Calculated properties

triclinic AlMg3CuTe5 [No. 1], (130) face; r2SCAN+rVV10; surface formation energy 0.5 J/m²
calcite-type AlBO3 [No. 167], neutral O-site vacancy; HSE06 hybrid DFT; change in net magnetic moment per vacancy 0.00 Bohr magnetons